SrMg2La (Fm-3m, No. 225)
functional: PET-OMat-S (machine-learned potential)
lowest Γ-point phonon frequency excluding acoustic modes (imaginary reported as negative): 102.5 cm-1

Ti2Ta3V3 (Immm, No. 71)
functional: SevenNet-0 (machine-learned potential)
lowest Γ-point phonon frequency excluding acoustic modes (imaginary reported as negative): 54.87 cm-1

La4As2SbBi (P2/m)
functional: PET-OMAD-S (machine-learned potential)
lowest Γ-point phonon frequency excluding acoustic modes (imaginary reported as negative): 36.82 cm-1

LaLuGeN2O2 (P3m1, No. 156)
functional: DFT (PBEsol)
lowest Γ-point phonon frequency excluding acoustic modes (imaginary reported as negative): 84.30 cm-1

S2As2O9 (P2_1/c, No. 14), at 2 GPa
functional: MACE-MPA-0+D3(BJ) (machine-learned potential)
lowest Γ-point phonon frequency excluding acoustic modes (imaginary reported as negative): 34.47 cm-1

HfZrN2O (I4mm, No. 107)
functional: SevenNet-0+D3(BJ) (machine-learned potential)
lowest Γ-point phonon frequency excluding acoustic modes (imaginary reported as negative): 131.6 cm-1

Ta2TiMo5 (I4/mmm)
functional: DFT (PBEsol)
lowest Γ-point phonon frequency excluding acoustic modes (imaginary reported as negative): 129.3 cm-1

Ga5N4Sb (R3m, No. 160)
functional: PET-MAD-S 1.6 (machine-learned potential)
lowest Γ-point phonon frequency excluding acoustic modes (imaginary reported as negative): 37.89 cm-1